Calculated properties

With r2SCAN+rVV10, we obtain for the reaction PH2* → PH* + H* (decomposition of an adsorbed fragment; the group's H moves to a surface Si atom that is two bonds from its site, and its P atom bonds to a surface Si atom that is two bonds from its site) at the two atoms of one dimer (Si-PH2 and Si-H) on otherwise clean Si(001)-2×1, strained by −1.5% in its plane (2.29 nm² cell) (remark: a bare dimer is flat rather than buckled in some state) a zero-point correction to the activation barrier of -0.11 eV and a zero-point correction to the reaction energy of 0.00 eV.

With r2SCAN+rVV10, we obtain for the etch step (*O)2SiCl2 + Cl2(g) → (*O)SiCl3 + *OCl (Cl2 breaking the Si-O back bond) on OH-terminated α-quartz SiO2(0001) (geminal silanols, 9.7 OH/nm²) (1.44 nm² slab model) a zero-point correction to the activation barrier (from the adsorbed state) of -0.01 eV, a zero-point correction to the transition-state energy (relative to the separated reactants) of 0.01 eV, a zero-point correction to the adsorption energy before reaction of 0.02 eV and a zero-point correction to the reaction energy (from the separated reactants to the product) of 0.01 eV.